{"formula": "CsAg3Se2", "sg": "C2/m", "case": "(20-1) surface plane, Ag-terminated, with AgSe beneath, from the bulk band edges", "xc": "r2SCAN+rVV10", "conduction band minimum below the vacuum level [eV]": 3.87}
{"formula": "C14H13AgBF4N5", "sg": "P-1", "case": "(010) surface, ending in H (out of HF) over F, F (out of HF) and H, from the bulk band edges", "xc": "HSE", "conduction band minimum below the vacuum level [eV]": 3.23}
{"formula": "CaZrO3", "sg": "R-3c", "case": "(10-14) surface plane, O-terminated, with CaZrO beneath, from the bulk band edges", "xc": "HSE", "conduction band minimum below the vacuum level [eV]": 1.63}
{"formula": "Ga4SnSb2Se", "sg": "I-42m", "case": "(101) surface plane, Ga-terminated, with Se beneath, from the bulk band edges", "xc": "r2SCAN+rVV10", "conduction band minimum below the vacuum level [eV]": 4.16}
{"formula": "Sr3Mg2Cu2Sb4", "sg": "P-3m1", "case": "(10-11) surface plane, Cu-terminated, with Sb, Sr, Mg and Sb beneath, from the bulk band edges", "xc": "r2SCAN+rVV10", "conduction band minimum below the vacuum level [eV]": 2.98}
{"formula": "MgSnAsP", "sg": "Cc", "case": "(001) surface plane, terminated by a half-occupied layer of AsP, with MgSn beneath, from the bulk band edges", "xc": "HSE", "conduction band minimum below the vacuum level [eV]": 4.00}
{"formula": "Sr2InOsO6", "sg": "P21/c", "case": "(010) surface, ending in O over O, from the bulk band edges", "xc": "HSE", "conduction band minimum below the vacuum level [eV]": 3.34}
{"formula": "ZrCuSiAs-type LaZnAsO", "sg": "P4/nmm", "case": "(101) surface, ending in As over ZnO, from the bulk band edges", "xc": "r²SCAN", "conduction band minimum below the vacuum level [eV]": 3.72}
{"formula": "Zn2GaO2N", "sg": "Cmc21", "case": "(010) surface plane, Zn2GaO2N-terminated, with Zn2GaO2N beneath, from the bulk band edges", "xc": "HSE", "conduction band minimum below the vacuum level [eV]": 4.12}
{"formula": "Sr3MgTa2O9", "sg": "P-3m1", "case": "(01-12) surface plane, terminated by a half-occupied layer of O, with SrTaO beneath, from the bulk band edges", "xc": "r²SCAN", "conduction band minimum below the vacuum level [eV]": 2.04}
{"formula": "ordered Mg0.25Zn0.75S", "sg": "I-42m", "case": "(102) surface plane, MgZn3S4-terminated, with MgZn3S4 beneath, from the bulk band edges", "xc": "HSE", "conduction band minimum below the vacuum level [eV]": 3.28}
{"formula": "2H-AgFeO2", "sg": "P63/mmc", "case": "(10-10) surface, ending in AgO2 over 2 Fe, from the bulk band edges", "xc": "HSE", "conduction band minimum below the vacuum level [eV]": 3.83}
{"formula": "Lu2Cu2O5", "sg": "Pna21", "case": "(001) surface plane, terminated by a half-occupied layer of O, with Cu beneath, from the bulk band edges", "xc": "HSE", "conduction band minimum below the vacuum level [eV]": 3.34}
{"formula": "BiScO4", "sg": "Cmmm", "case": "(010) surface, ending in O over BiScO2, from the bulk band edges", "xc": "r²SCAN", "conduction band minimum below the vacuum level [eV]": 7.00}
{"formula": "Zn2SnGeAs4", "sg": "I-4", "case": "(001) surface plane, terminated by a half-occupied layer of As, with ZnGe beneath, from the bulk band edges", "xc": "HSE", "conduction band minimum below the vacuum level [eV]": 4.48}
{"formula": "Ge5Si11", "sg": "Cm", "case": "(001) surface, ending in Ge over Ge and Ge, from the bulk band edges", "xc": "r²SCAN", "conduction band minimum below the vacuum level [eV]": 3.88}
{"formula": "SrLaMnTaO6", "sg": "Pc", "case": "(010) surface plane, O-terminated, with O and SrO beneath, from the bulk band edges", "xc": "HSE", "conduction band minimum below the vacuum level [eV]": 1.53}
{"formula": "ordered InAs0.25P0.75", "sg": "P-43m", "case": "(100) surface plane, terminated by a half-occupied layer of P, with 2 In beneath, from the bulk band edges", "xc": "r2SCAN+rVV10", "conduction band minimum below the vacuum level [eV]": 4.58}
{"formula": "CaMn2P2", "sg": "P-3m1", "case": "(10-10) surface plane, MnP-terminated, with Ca beneath, from the bulk band edges", "xc": "HSE", "conduction band minimum below the vacuum level [eV]": 3.77}
{"formula": "orthorhombic SrHfO3", "sg": "Pnma", "case": "(010) surface plane, SrO-terminated, with O beneath, from the bulk band edges", "xc": "HSE", "conduction band minimum below the vacuum level [eV]": -0.76}
{"formula": "Sr4PdO6", "sg": "R-3c", "case": "(11-20) surface plane, terminated by 2 Sr, with 2 O beneath, from the bulk band edges", "xc": "HSE", "conduction band minimum below the vacuum level [eV]": 1.14}
{"formula": "In2Se5", "sg": "I4/m", "case": "(110) surface plane, terminated by a half-occupied layer of Se, with Se and In2Se2 beneath, from the bulk band edges", "xc": "HSE", "conduction band minimum below the vacuum level [eV]": 4.24}
{"formula": "Mg4TiN4", "sg": "P-1", "case": "(10-1) surface plane, Mg-terminated, with N, Mg, N, Mg and MgN beneath, from the bulk band edges", "xc": "r²SCAN", "conduction band minimum below the vacuum level [eV]": 2.11}
{"formula": "NaSbF6", "sg": "Fm-3m", "case": "(111) surface plane, terminated by a half-occupied layer of Na, with 3 F beneath, from the bulk band edges", "xc": "r²SCAN", "conduction band minimum below the vacuum level [eV]": 4.31}
{"formula": "Al2SeS2", "sg": "I41md", "case": "(110) surface plane, Al-terminated, with a half-occupied layer of S and Se beneath, from the bulk band edges", "xc": "HSE", "conduction band minimum below the vacuum level [eV]": 2.72}
{"formula": "ordered In1.75Ga0.25O3", "sg": "C2/c", "case": "(110) surface plane, InO2-terminated, with In2O2 beneath, from the bulk band edges", "xc": "r²SCAN", "conduction band minimum below the vacuum level [eV]": 4.58}
{"formula": "K2InCl5·H2O", "sg": "Pnma", "case": "(100) surface plane, terminated by 2 H, with O, Cl and 2 Cl beneath, from the bulk band edges", "xc": "r²SCAN", "conduction band minimum below the vacuum level [eV]": 2.98}
{"formula": "ordered GeTe0.25Se0.75", "sg": "R3m", "case": "(11-20) surface plane, terminated by a half-occupied layer of Ge2Se2, with Ge2TeSe beneath, from the bulk band edges", "xc": "HSE", "conduction band minimum below the vacuum level [eV]": 4.13}
{"formula": "SmMg2H7", "sg": "P41212", "case": "(001) surface, ending in half a plane of H over Mg, H, SmH3, H, Mg, 2 H, Mg, H, SmH3, H, Mg, 2 H, Mg, H, SmH3, H, Mg and 2 H, from the bulk band edges", "xc": "r²SCAN", "remark": "4f levels left out", "conduction band minimum below the vacuum level [eV]": 3.72}
{"formula": "AgBiF4", "sg": "P4/mmm", "case": "(100) surface, ending in half a plane of AgF2 over BiF2, from the bulk band edges", "xc": "HSE", "conduction band minimum below the vacuum level [eV]": 3.78}
{"formula": "GeAs4Te7", "sg": "P-3m1", "case": "(0001) surface plane, Te-terminated, with As, Te and Ge beneath, from the bulk band edges", "xc": "HSE", "conduction band minimum below the vacuum level [eV]": 4.21}
{"formula": "LiCaSb", "sg": "Pnma", "case": "(001) surface plane, Li-terminated, with Sb beneath, from the bulk band edges", "xc": "r²SCAN", "conduction band minimum below the vacuum level [eV]": 1.73}